Computed values

orthorhombic Bi2Sr2O5 (space group No. 62)
functional: r²SCAN
theoretical density: 6.55 g/cm³
energy relative to competing phases: -26 meV/atom
cohesion energy: 4.61 eV per atom
expt.: Bi2Sr2O5 (phase not stated): density 6.628 g/cm³ (from XRD lattice parameters)

tetragonal CuPd3RhSc5 (space group No. 129)
functional: r²SCAN
theoretical density: 6.74 g/cm³
energy relative to competing phases: 29 meV/atom
cohesion energy: 4.96 eV per atom
N(EF): 0.57 per eV per atom

Ba15Cu8PdW8O48 (space group Pmm2)
functional: r2SCAN+U
shear modulus G: 59 GPa
Young's modulus: 151 GPa

Sr3Al2F12 (space group Ia-3d)
functional: HSE
computed min. direct gap: 9.52 eV

β-Y2Si2O7 (space group C2/m)
functional: PBE0
computed bandgap energy: 7.4 eV

cubic Ti7N8 (space group No. 225)
functional: r²SCAN
theoretical density: 5.01 g/cm³
energy relative to competing phases: 27 meV/atom
cohesion energy: 6.56 eV per atom
N(EF): 0.33 per eV per atom

tetragonal GaZn2CuNi2 (space group No. 123), (103) facet, NSP calculation
functional: r²SCAN
specific surface energy: 1.4 J/m2

tetragonal Nb5TiGe6Sb5Te (space group No. 99)
functional: r²SCAN
V/N: 19 Å3/atom